Formula & Case & Functional & Remark & ΔγGB (specific resistance change from the clean GB) [fΩ m²] & Area-normalized resistance [fΩ m²] & Electron reflection coefficient R (mean) [%] & G/A (Landauer) [×10¹⁵ S/m²] \\
\hline
F at the (11-22)[1-100] symmetric tilt grain boundary in hcp Ru & substituting for Ru, 1.06 solute atoms per nm² & LAK + Landauer transport & the same calculation in r2SCAN missed its lab check on pure metals' clean boundaries; may not be converged & 0.095 & 0.488 & 45.2 & 0.9244 \\
Mn at the Σ7 (321)[-111] symmetric tilt grain boundary in bcc Mo & substituting for Mo, 5.38 solute atoms per nm² & LDA + Landauer transport & the same calculation in r2SCAN missed its lab check on pure metals' clean boundaries; the solute changed the boundary's structure; the functionals differ widely on the added resistance; what a magnetic solute adds depends strongly on the functional; the functionals differ on the solute's moment; may not be converged & 0.067 & 0.795 & 49.8 & 0.6265 \\
W occupying the Cu site at the (211) twin boundary in θ-CuAl2 & solute coverage of 2.71 nm⁻² & PBEsol + Landauer transport & the same calculation in r2SCAN missed its lab check on pure metals' clean boundaries; may include another fault beside the boundary; may not be converged & 0.268 & 1.14 & 52.8 & 0.4654 \\
W_Co substitutional defect at the Σ3 (112)/[1-10] symmetric tilt GB in fluorite CoSi2 & solute coverage of 2.89 nm⁻² & PBEsol + Landauer transport & the same calculation in r2SCAN missed its lab check on pure metals' clean boundaries; the solute changed the boundary's structure; may not be converged & 1.1 & 2.71 & 68.9 & 0.2544 \\
O at the Σ = 5 (210)[001] symmetric tilt grain boundary in bcc W & solute in interstitial positions, 1.11 per nm² of boundary area & PBEsol + Landauer transport & the same calculation in r2SCAN missed its lab check on pure metals' clean boundaries; may not be converged & -0.010 & 1.32 & 55.2 & 0.4184 \\
RuAl (CsCl-type) Σ9[1-10](221) STGB with Mn on Ru sites & solute coverage of 3.75 nm⁻² & r2SCAN + Landauer transport & this method missed its lab check on pure metals' clean boundaries; what a magnetic solute adds depends strongly on the functional; may not be converged & 0.502 & 1.35 & 65.1 & 0.4813 \\
substitutional Ta (on Ti) at the (113) twin interface in Strukturbericht C54 TiSi2 & solute coverage 2.79 nm⁻², axes a < b < c & r2SCAN + Landauer transport & this method missed its lab check on pure metals' clean boundaries; the solute hardly binds there; the solute's site lies off the boundary plane; may not be converged & 0.24 & 1.91 & 53.4 & 0.2795 \\
Zn at the Σ5 (310)[001] symmetric tilt grain boundary in fcc Rh & solute in place of Rh, solute density per area 1.09 nm⁻² & r2SCAN + Landauer transport & this method missed its lab check on pure metals' clean boundaries; may not be converged & 0.024 & 0.549 & 56.5 & 1.029 \\
fcc Ir Σ3(112)[1-10] symmetric tilt GB with Ti solute & solute in place of Ir, solute density per area 1.38 nm⁻² & LAK + Landauer transport & the same calculation in r2SCAN missed its lab check on pure metals' clean boundaries; the solute hardly binds there; the solute's site lies off the boundary plane; may not be converged & 0.086 & 0.689 & 57.5 & 0.8342 \\
Sn-for-Ni substitution at the (011) twin boundary of MnP-structure NiSi & solute coverage of 1.51 nm⁻² & r2SCAN + Landauer transport & this method missed its lab check on pure metals' clean boundaries; may not be converged & 0.020 & 1.86 & 51.2 & 0.2749 \\
Mg impurity in the coherent twin boundary (Σ3 [1-10](111) symmetric tilt) of FCC Al & solute in place of Al, solute density per area 1.21 nm⁻² & r2SCAN + Landauer transport & this method missed its lab check on pure metals' clean boundaries; the solute hardly binds there; the solute's site lies off the boundary plane; may not be converged & 0.007 & 0.143 & 16.7 & 1.165 \\
N in the Σ17 (410)[001] symmetrical tilt grain boundary of fcc Cu & solute in interstitial positions, 1.26 per nm² of boundary area & r2SCAN + Landauer transport & this method missed its lab check on pure metals' clean boundaries; may not be converged & 0.184 & 0.313 & 26.2 & 0.8382 \\
NiAl (CsCl structure) Σ3 (111)[1-10] STGB containing Sn substituted for Ni & solute coverage of 7.04 nm⁻² & r2SCAN + Landauer transport & this method missed its lab check on pure metals' clean boundaries; the solute changed the boundary's structure; may not be converged & 0.457 & 1.16 & 55.5 & 0.4801 \\
W_Al substitutional defect at the Σ11 (113)/[1-10] symmetric tilt GB in L1₂ Al3Sc & solute coverage of 0.9 nm⁻² & PBEsol + Landauer transport & the same calculation in r2SCAN missed its lab check on pure metals' clean boundaries; may not be converged & -0.050 & 1.66 & 48.9 & 0.2937 \\